First-principles data

Compound & Symmetry & Case & Functional & Remark & Ionization energy [eV] \\
\hline
MgHgS2 & Pmc21 & (010) surface, 14.0 Å film & v2-sregTM & - & 6.34 \\
MoReS$_{4}$ & No. 6 & 2D sheet, thickness 1 layer & rev-vdW-DF2 & - & 4.64 \\
PdGeS3 & - & Fe substituting for Pd in a sheet, 1 in 4 & hybrid DFT (HSE06) & doubtful & 5.80 \\
arsenopyrite-type FeAsSe(010) surface & - & 5.8 Å slab & HLE16 & - & 5.95 \\
La$_{3}$CuO$_{6}$(110) surface & No. 10 & 12.6 Å slab & DFT (r2SCAN) & - & 5.34 \\
Fr$_{5}$HF$_{4}$(100) surface & No. 87 & 9.7 Å slab & HSE12+SOC & - & 3.70 \\
BaBi$_{2}$O$_{6}$(010) surface & No. 70 & 4.0 Å slab & optPBE-vdW & - & 6.91 \\
BaSn$_{2}$Te$_{3}$(001) surface & No. 15 & 8.7 Å slab & DFT (LDA) & - & 4.38 \\
Ca$_{3}$STe$_{2}$(11$\bar{2}$0) surface & No. 164 & 8.6 Å slab & DFT (LDA) & - & 4.69 \\
Zr$_{3}$VSe$_{8}$ & No. 166 & 2D sheet, thickness 1 layer & HSE06+D3(BJ) & - & 5.86 \\
SbSeCl & C2/m & sheet, 1 layer & rVV10 & - & 6.29 \\
SrPtO$_{3}$(11$\bar{2}$0) surface & No. 148 & 11.1 Å slab & hybrid DFT (HSE06) & - & 5.56 \\
AgTlO$_{2}$(11$\bar{2}$0) surface & No. 166 & 3.4 Å slab & hybrid DFT (HSE06) & doubtful: this k-mesh is coarse for a metal & 6.29 \\
SiSe & Cmc21 & sheet, 2 layers & MVS & - & 5.13 \\
InGa3Al2P6 & C2 & (100) surface, 11.7 Å film & r2SCAN+D3(BJ)-ATM & - & 5.69 \\
Na2LiRhH6 & Fm-3m & (110) surface, 10.2 Å film & HSEsol & - & 6.24 \\